| crystal | case | functional | remark | vertical ionization energy [eV] | adiabatic IE [eV] | electron affinity at the fixed neutral geometry [eV] | EA_ad [eV] | anion VDE [eV] |
|---|---|---|---|---|---|---|---|---|
| gaseous AsOBr3 | name: tribromooxoarsenic | ωB97M-V//ωB97X-D3(BJ) | not checked against measurements | 10.78 | 10.11 | 2.03 | 3.15 | 4.04 |